Within r2SCAN, the CuNaSe2(110) surface (space group #66) is found to have an electron work function of 4.4 eV.

the MoHf2Si2(201) surface (space group #127) was studied in r2SCAN, where its electron work function equals 4.4 eV.

the Fe7Mn2(10-10) surface (space group #164) was studied in r2SCAN, where its electron work function equals 4.1 eV.

Within r2SCAN, the (21-30) surface of Ti3Se4 (space group P63/m) is found to have an electron work function of 4.7 eV.

The (20-1) surface of MnIr5 (space group P2/m) was studied in r2SCAN, where its electron work function equals 5.3 eV.

The (31-1) surface of Sc2CuSi2 (space group C2/m) was studied in r2SCAN, where its electron work function equals 4.0 eV.

the Al3Zr5N(10-10) surface (space group #193) was studied in LDA, where its electron work function equals 4.7 eV.

Within r2SCAN, the C38-type manganese aluminum germanide(110) surface is found to have an electron work function of 4.1 eV.

Within r2SCAN, the Nb5Ge3(211) surface (space group #140) is found to have an electron work function of 4.3 eV.

Within r2SCAN, the (110) surface of SrNiO3 (space group Pm-3m) is found to have an electron work function of 6.1 eV.

the BeHf2Si(11-2) surface (space group #11) was studied in r2SCAN, where its electron work function equals 4.3 eV.

Within r2SCAN, the Nb3B2(201) surface (space group #127) is found to have an electron work function of 4.2 eV. In experiments on Nb3B2 (P4/mbm), the work function is 3.37 eV (298 K).